Q: What does r2SCAN meta-GGA give for AuPtPdY [Pmmm]?
A: The elastic constant (C44) is 69.4 GPa, the elastic constant (C55) is 57.4 GPa and the elastic constant (C66) is 60.0 GPa.

Task: estimate the r2SCAN shifted to the HSE06 gap result for Al2O3 [P21/c].
Answer: onset of direct absorption at 1 per μm 6.29 eV, computed onset above band gap 0.08 eV, onset of direct absorption at 10 per μm 7.70 eV, direct absorption at 589 nm 0.00 per μm and efficiency of an ideal solar cell 0.5 μm thick by direct absorption 0.0 %

Task: estimate the r2SCAN meta-GGA result for LaIrSbO [P4/nmm].
Answer: mean Bader charge (La) 1.98 e, mean Bader charge (Ir) -0.75 e, mean Bader charge (Sb) 0.14 e and mean Bader charge (O) -1.36 e

Task: estimate the r2SCAN + SOC result for AlCo6Ti5 [Immm].
Answer: magnetic anisotropy constant 0.020 MJ/m³, magnetic anisotropy energy 0.0032 meV per magnetic atom, magnetic anisotropy field 0.14 T, magnetic hardness parameter 0.44, bound on the energy product 24 kJ/m³ and spin magnetisation 0.36 T

Task: estimate the r2SCAN meta-GGA result for SrPt3Al2 [P6/mmm].
Answer: quadrupole coupling size (Al) 7.89 MHz and highest NQR line (Al) 2.37 MHz

Q: What does r2SCAN+rVV10 give for C11H9ClN4OS2 [P-1]?
A: The mean Bader basin volume (C) is 9.6 Å³, the mean Bader basin volume (H) is 5.6 Å³, the mean Bader basin volume (O) is 16.9 Å³, the mean Bader basin volume (N) is 14.0 Å³, the mean Bader basin volume (S) is 26.0 Å³ and the mean Bader basin volume (Cl) is 31.2 Å³.

Q: What does r2SCAN meta-GGA give for Ru5Nb2GeB2 [P4/mbm]?
A: The permittivity at 633 nm (ε1) is 18 and the permittivity at 633 nm (ε2) is 28.

Q: What does r2SCAN meta-GGA give for AgCuMgSc [F-43m]?
A: The reflectance (450 nm) is 40 %, the reflectance (550 nm) is 49 %, the reflectance (633 nm) is 55 % and the reflectance (650 nm) is 59 %.

Q: What does r2SCAN meta-GGA give for Al3Ga2Ag8 [C2/m]?
A: The absorption of a small sphere in water (400 to 700 nm) is 13 μm²/μm³ and the absorption of a small sphere in water (700 to 1350 nm) is 3.9 μm²/μm³.

Task: estimate the r2SCAN meta-GGA result for Co2Hf2Si [Cmmm].
Answer: states at the Fermi level 0.68 per eV per atom

Task: estimate the r2SCAN meta-GGA result for ZnTaZr2 [P4/mmm].
Answer: resistivity times mean free path along worst axis 15.9 ×10⁻¹⁶ Ω m²

Task: estimate the r2SCAN meta-GGA result for ZnTi3 [Pm-3m].
Answer: wavelength (dip in reflectance) 480 nm and reflectance (dip in reflectance) 48 %

Task: estimate the r2SCAN+rVV10 result for K3ClF2 [Immm].
Answer: energy above hull 38 meV/atom, cohesive energy 3.68 eV/atom and density 2.28 g/cm³

Q: What does r2SCAN meta-GGA give for Ca2Mg3Ag4 [Cmce]?
A: The permittivity at 633 nm (ε1) is -17 and the permittivity at 633 nm (ε2) is 7.1.

Q: What does r2SCAN meta-GGA give for Ga3CoCa3Ge2 [P-62m]?
A: The electrons per atom (filled shells, Co 3d) is 7.8, the band centre from the Fermi level (filled shells, Co 3d) is -1.86 eV, the electrons per atom (filled shells, Ga 4s) is 1.3, the band centre from the Fermi level (filled shells, Ga 4s) is -6.14 eV, the electrons per atom (filled shells, Ga 4p) is 2.5 and the band centre from the Fermi level (filled shells, Ga 4p) is -2.79 eV.

Q: What does HSE06 hybrid DFT give for CH4N8O4 [Pc]?
A: The computed band gap is 4.11 eV.